[r²SCAN on HSE06 geometries] wurtzite zinc(II) oxide (P63mc), substitutional Mo on the Zn site, charge +2, spin 1, about C3v symmetry, nucleus: Zn with 4 O at 1.93 to 2.05 Å, 3.36 Å from the atom with the most spin, mean of 6 alike: ⁶⁷Zn quadrupolar coupling constant CQ = 19.7 MHz, ∫(ρ↑ − ρ↓) dV over the atom's Voronoi cell = 0.003 electrons